First-principles data

Formula	Space group	Method	Width of the hyperbolic region [eV]	⟨ε_2^inter⟩ (800–2500 nm)
Ru4RhPt	C2/m, No. 12	r2SCAN meta-GGA	0.00	105
SrCa2YS4	P2/m, No. 10	r2SCAN meta-GGA	0.00	0.64
Y3Rh4Zn4	Immm, No. 71	r2SCAN meta-GGA	0.00	46
SnNb3S6	P6322	r2SCAN meta-GGA	0.41	2.2
Y2ScTe3	Immm	r2SCAN+rVV10	0.00	7.4
Y2MgZn4Al3	P-4m2, No. 115	r2SCAN meta-GGA	0.00	24
Sr2NiAgAs4	Amm2, No. 38	r2SCAN meta-GGA	0.44	20
Au2Zn3	P-3m1, No. 164	r2SCAN meta-GGA	0.00	20
Ca5Mg2Zn	Pbam, No. 55	r2SCAN meta-GGA	0.00	34
BaAg5Cd	I-4m2, No. 119	r2SCAN meta-GGA	0.00	36
SrAg2In2	I4/mmm, No. 139	r2SCAN meta-GGA	0.00	29
Hf3SnC2	P63/mmc	r2SCAN meta-GGA	0.00	24
AuZnGa4	P222, No. 16	r2SCAN meta-GGA	0.00	112
Ca4MgGa3	P4/mmm, No. 123	r2SCAN meta-GGA	0.00	24
MgZr4Zn	P4/mmm	r2SCAN meta-GGA	0.00	38
Rh2NiGe	Fmmm, No. 69	r2SCAN meta-GGA	0.00	43
ScMgZn3	Cmcm	r2SCAN meta-GGA	0.00	45
SrNi2Al9	I41/amd, No. 141	r2SCAN meta-GGA	0.00	67
Cu7ZnSi2	I4/mmm, No. 139	r2SCAN meta-GGA	0.00	39
BaAgSe2	P4/nmm	r2SCAN+rVV10	1.54	0.23
YPtAsO	P4/nmm, No. 129	r2SCAN meta-GGA	0.89	10
Ti4SbN2S	P-6m2	r2SCAN meta-GGA	0.00	41
LaY2Si6	P6/mmm	r2SCAN meta-GGA	0.00	44
Sc5RhAg4	P4/mmm	r2SCAN meta-GGA	0.00	14
SrPt3Ge2	P6/mmm, No. 191	r2SCAN meta-GGA	0.00	31
Y3Ni3Si	C2/m	r2SCAN meta-GGA	0.00	36
Ca2Zn16Al	R3m, No. 160	r2SCAN meta-GGA	0.00	59
La2CuZn7	P-4m2, No. 115	r2SCAN meta-GGA	0.00	44
Mo5NiRh6	Immm, No. 71	r2SCAN meta-GGA	0.00	86
CrSiSe2F	P4/mmm, No. 123	r2SCAN meta-GGA	0.00	17
Y3Rh7Ge4	C2/m, No. 12	r2SCAN meta-GGA	0.00	42
ScHf2Zn6	P6/mmm, No. 191	r2SCAN meta-GGA	0.00	24